SnHfS2SeTe, isolated sheet; PET-OMAD-S (machine-learned potential); mixing enthalpy ΔH_mix with respect to Sn2S2SeTe and Hf2S2SeTe in the same 2D structure: 20.35 meV atom⁻¹